First-principles data

1. Al2Lu (Fd-3m), N_{i}–V_{Al} center: RPBE + defect scattering theory (remark: not checked against measurements) residual resistivity per atomic percent in the dilute limit 43.8 μΩ cm per at.%
2. AuAl (P21/m), rearranged defect that began as N on Au's site, begun on the 2e Au site whose nearest neighbor is Al at 2.59 Å, cell with β = 92°: r²SCAN + defect scattering theory (remark: not checked against measurements; a host atom left its site as it relaxed) isotropic average of the dilute-limit defect resistivity per at.% 28.9 μΩ cm per at.%, residual resistivity increase per at.% of defects along [100], dilute limit 39.2 μΩ cm per at.%, b-axis residual resistivity per atomic percent in the dilute limit 29.2 μΩ cm per at.%, out-of-plane (c-axis) residual resistivity per at.%, dilute limit 18.2 μΩ cm per at.%
3. Al6Re (Cmcm), interstitial O next to a vacancy of Al, vacancy on the 8e Al site: r²SCAN + defect scattering theory (remark: not checked against measurements; only the initial slope, as a whole at.% may add far less; probably only metastable against splitting into two defects) isotropic average of the dilute-limit defect resistivity per at.% 61.6 μΩ cm per at.%, residual resistivity increase per at.% of defects along [100], dilute limit 93.2 μΩ cm per at.%, b-axis residual resistivity per atomic percent in the dilute limit 49.8 μΩ cm per at.%, out-of-plane (c-axis) residual resistivity per at.%, dilute limit 41.6 μΩ cm per at.%